Simulation summary

Compound	Case	Functional	Remark	Reaction energy with each species adsorbed separately [eV]
reaction Si(CH3)(OCH(CH2N(CH3)2)(CH3))* → dmap* + SiCH3* on Cu(111)	dmap: 1-dimethylamino-2-propoxide	optB88-vdW//rev-vdW-DF2	not checked against measurements	0.76